DFT results

1. tetragonal YSi2(001) on top of ScSe(100): r²SCAN+rVV10 work of interfacial separation 1.48 J/m2, shortest interatomic distance across the interface 2.76 Å, Φ(film) − Φ(substrate) 1.49 eV
2. Al(111) on top of Hf(0001): r²SCAN+rVV10 work of interfacial separation 3.34 J/m2, shortest interatomic distance across the interface 2.72 Å, Φ(film) − Φ(substrate) -0.522 eV